Task: estimate the DFT (r2SCAN) result for Ge₃Te₄ (space group R3̄m).
Answer: mass per unit volume 5.79 g/cm3, atomisation energy per atom 2.96 eV per atom and total DOS at the Fermi energy 0.336 per eV per atom

Task: estimate the r2SCAN+rVV10 result for LiSi₃As₃ (space group C2/m).
Answer: magnetic moment per atom 0.00 μB/atom

Task: estimate the DFT (r2SCAN) result for La₄Pd₃ (space group I4̄3d).
Answer: mass per unit volume 7.47 g/cm3, signed distance to the hull of all other phases (positive above) 24 meV atom⁻¹, atomisation energy per atom 4.71 eV per atom and total DOS at the Fermi energy 1.08 per eV per atom

Q: What does r2SCAN+rVV10 give for Pb₄LaAgSe₆ (space group I4₁/amd)?
A: The enthalpy of formation is -0.91 eV per atom.

Task: estimate the DFT (r2SCAN) result for Ag₆GeSi₂O₉ (space group P2₁2₁2₁).
Answer: rigidity modulus 21 GPa and elastic modulus (E) 57 GPa

Task: estimate the DFT (r2SCAN) result for chalcopyrite BeGeAs₂.
Answer: enthalpy of formation -0.24 eV per atom

Q: What does DFT (r2SCAN) give for Dy₂Mn₂BeB₇ (space group Pmc2₁)?
A: The volume is 10.0 Å³ per atom.

Task: estimate the r2SCAN+rVV10 result for Ca₂N (space group Pbcn) (remark: the magnetic order is undecided).
Answer: magnetic moment per atom 0.29 μB/atom

Q: What does DFT (r2SCAN) give for the (201) surface of Mo3B2 (space group P4/mbm)?
A: The electron work function is 4.69 eV.

Q: What does DFT (r2SCAN) give for Ta4V2C (space group Fd-3m)?
A: The mass per unit volume is 13.33 g/cm3, the signed distance to the hull of all other phases (positive above) is 58 meV atom⁻¹, the atomisation energy per atom is 7.27 eV per atom and the total DOS at the Fermi energy is 0.59 per eV per atom.

Task: estimate the DFT (r2SCAN) result for ZnInAl₃As₄Se (space group R3m) (temperature: 300).
Answer: maximum directional lattice thermal conductivity at 300 K from the Boltzmann transport equation with r2SCAN 19.62 W/m·K, isotopically pure average lattice thermal conductivity at 300 K (r2SCAN, BTE) 16.54 W/m·K, four-phonon contribution to the total scattering rate of heat-carrying phonons at 300 K (BTE, r2SCAN) 11.3 %, mean free path above which phonons carry half of the heat at 300 K (Boltzmann transport, r²SCAN) 118.8 nm, a-axis lattice thermal conductivity at 300 K (r2SCAN, phonon BTE) 19.62 W/m·K and lattice thermal conductivity along the b axis at 300 K (BTE, r2SCAN) 19.62 W/m·K

Q: What does r2SCAN+rVV10 give for Y2WO6 (space group P2/c)?
A: The enthalpy of formation is -3.38 eV per atom.
As measured, it has a formation enthalpy of -2929 kJ/mol.